crystal; symmetry; system; functional; remark; ΔEB(Nb 3d) relative to Nb_Mo (q = -1) [eV]; initial-state contribution to the Nb 3d core-level shift relative to substitutional Nb on the Mo site in charge state -1 [eV]; final-state screening term in ΔEB(Nb 3d) relative to Nb_Mo(q = -1) [eV]
2H-MoS2; P63/mmc; Nb on Mo's site next to a vacancy of S, 2H polytype, at the measured lattice, charge -1, atom: Nb with 5 S at 2.41 to 2.43 Å and 2 Mo at 3.09 Å, part of the defect; r²SCAN ΔSCF; such values missed their lab check, which had only other elements; 0.04; 0.11; -0.07